First-principles data

InGaZnO4 (amorphous, low density, 5.53 g/cm³), Zn atom (bonded to 4 O; 3.18 Å from the defect) at an O vacancy holding one H (charge -1; as H on metal; the missing O was bonded to 1 Ga and 2 Zn; nearest metals Ga at 1.6 Å, Zn at 2.4 Å, Zn at 2.8 Å, Zn at 3.3 Å and Ga at 3.3 Å) by r2SCAN (remark: such values missed their lab check; a learned potential made the glass; metals trap two of the electrons, and in HSE06 such forms are almost never as stable as charge +1) => quadrupole coupling C_Q of ⁶⁷Zn -21.8 MHz, field-gradient asymmetry η 0.20